Computed values

GeIn2Te4, neutral antisite indium on the germanium sublattice in a sheet, 28-atom simulation cell; r2SCAN meta-GGA; workfunction 5.1 eV
SnSi3Ge4 (space group #42); DFT-LDA; ΔH_mix relative to SnGe (Pmma) and SiGe (Pmma) 19.23 meV atom⁻¹
WNbTe3S, atomically thin sheet; r2SCAN+rVV10 (remark: doubtful: it includes the strain energy of another functional's geometry); ΔE_mix vs. isostructural 2D W2Te3S and 2D Nb2Te3S 31.35 meV atom⁻¹
MoWS4, atomically thin sheet; DFT (PBEsol); average nearest-neighbor distance 2.394 Å; thickness d from the bottommost to the topmost atom 3.127 Å; cell length a 3.145 Å; lattice constant b 5.447 Å; mean interatomic distance between sulfur and its 3 nearest neighbouring atoms 2.396 Å